Computed values

[vdW-DF-C09] Rh3Sn4 [R-3m] (remark: doubtful: it includes the strain energy of another functional's geometry): formation energy = -0.33 eV per atom